DFT results

HNMe2 adsorbed on β-Si3N4(0001) with 6.0 NH2 and 6.0 NH per nm² (molecular adsorption, coverage 0.67 nm⁻²) was studied in CCSD(T)-corrected RPA+rSE//r2SCAN+rVV10 (remark: not checked against measurements), where its adsorption energy (negative if bound) equals -0.34 eV.
BCl3 on an isolated monolayer of WS2 (molecular adsorption, coverage 0.72 nm⁻²) was studied in RPBE-D3//r2SCAN+rVV10 (remark: not checked against measurements), where its adsorption energy (negative if bound) equals -0.39 eV.
Within RPBE//rev-vdW-DF2, CO adsorbed on the Mo(321) surface (remark: the same calculation in rev-vdW-DF2 missed its lab check) is found to have an adsorption energy (negative if bound) of -1.59 eV and a formation energy (against CH4(g), H2O(g) and H2(g)) of 1.13 eV.
tBuOH adsorbed on bare Ir(111) (molecular adsorption, coverage 0.98 nm⁻²) was studied in rev-vdW-DF2 (remark: the same calculation in r2SCAN+rVV10 missed its lab check), where its adsorption energy (negative if bound) equals -0.79 eV.
Al(CH3CH(CH2)CH3)2(dmap) adsorbed on Al-terminated θ-CuAl2(001) (dmap: 1-dimethylamino-2-propoxide) was studied in RPBE//rev-vdW-DF2 (remark: the same calculation in rev-vdW-DF2 missed its lab check), where its adsorption energy (negative if bound) equals 0.23 eV and its formation energy (against Al(s), CH4(g), H2O(g), NH3(g) and H2(g)) equals 11.17 eV.
Within r2SCAN+rVV10, phenol adsorbed on Si(100)-(2×1), with one OH and one H on each dimer, and every OH on the same side of the row (molecular adsorption, coverage 0.85 nm⁻²) (remark: not checked against measurements) is found to have an adsorption energy (negative if bound) of -0.82 eV.
Within RPA+rSE@PBEsol//r2SCAN+rVV10, pyridine adsorbed on α-cristobalite SiO2(101) with 4.9 F per nm² (molecular adsorption, coverage 0.61 nm⁻²) (remark: not checked against measurements) is found to have an adsorption energy (negative if bound) of -0.60 eV.
HF adsorbed on Cu(111) was studied in optB88-vdW//rev-vdW-DF2 (remark: the same calculation in rev-vdW-DF2 missed its lab check), where its adsorption energy (negative if bound) equals -0.17 eV.
N2 adsorbed on C49 TiSi2(021) with Si termination (a < c < b setting) was studied in optB88-vdW//rev-vdW-DF2 (remark: the same calculation in rev-vdW-DF2 missed its lab check), where its adsorption energy (negative if bound) equals -0.33 eV and its formation energy (against NH3(g) and H2(g)) equals 1.21 eV.
AlH3(N(CH3)3) on Rh(111) was studied in RPBE//rev-vdW-DF2 (remark: the same calculation in rev-vdW-DF2 missed its lab check), where its adsorption energy (negative if bound) equals -2.84 eV and its formation energy (against Al(s), CH4(g), NH3(g) and H2(g)) equals 0.53 eV.
O2 adsorbed on Ru(0001) precovered with 2.0 tmm per nm² (1.02 nm² cell, tmm: trimethylenemethane) was studied in rev-vdW-DF2 (remark: this method missed its lab check on clean surfaces; an adsorbed state may be short-lived; it may split as it lands), where its adsorption energy (negative if bound) equals -2.42 eV.
Si2H6 on fluorinated α-Al2O3(0001), bridging F density 15.3 × 10¹⁴ cm⁻² (molecular adsorption, coverage 0.73 nm⁻²) was studied in rev-vdW-DF2//r2SCAN+rVV10 (remark: not checked against measurements), where its adsorption energy (negative if bound) equals -0.21 eV.
AlMe3 adsorbed on θ-TaN(0001), with a full layer of NH in the places of the next N (molecular adsorption, coverage 1.12 nm⁻²) was studied in RPA@PBEsol//r2SCAN+rVV10 (remark: not checked against measurements; an idealized termination; counts from the monomer, though the vapour can be largely dimers), where its adsorption energy (negative if bound) equals -0.63 eV.
Within r2SCAN+rVV10, AlHMe2 adsorbed on a free monolayer of MoS2 (molecular adsorption, coverage 0.72 nm⁻²) (remark: not checked against measurements; counts from the monomer, though the vapour can be largely dimers) is found to have an adsorption energy (negative if bound) of -0.58 eV.
Within rev-vdW-DF2, AlH2(iPr-amd) adsorbed on Co(0001) (iPr-amd: N,N'-diisopropylacetamidinate) (remark: this method missed its lab check) is found to have an adsorption energy (negative if bound) of -2.14 eV and a formation energy (against Al(s), CH4(g), NH3(g) and H2(g)) of 4.08 eV.
Within ωB97M-V//r2SCAN+rVV10, N2O on hydroxylated β-Ga2O3(010) with 5.8 μ1-OH and 5.8 bridging OH per nm² (molecular adsorption, coverage 0.73 nm⁻²) (remark: not checked against measurements) is found to have an adsorption energy (negative if bound) of -0.41 eV.